Computed values

Task: estimate the DFT (r2SCAN) result for O_i in Pd2Al3 in P-3m1, #164 (displacing one Pd atom from its lattice site) (remark: not checked against measurements; a lower pair with a displaced host atom isn't counted).
Answer: formation energy above that of the most favorable O site, at the Pd-rich extreme where the formation energy of a native defect falls to zero 0.00 eV, formation energy above that of the most favorable O site, at the Al-rich extreme where the formation energy of a native defect falls to zero 0.63 eV and formation energy relative to the most stable O site, at the midpoint of the chemical potential range 0.10 eV

Q: What does DFT (r2SCAN) give for off-center substitutional O at the Si site in NiSi in Pnma, #62 (remark: not checked against measurements)?
A: The formation energy above that of the most favorable O site, at the Si-rich extreme where the formation energy of a native defect falls to zero is 3.60 eV and the formation energy relative to the most stable O site, at the midpoint of the chemical potential range is 1.49 eV.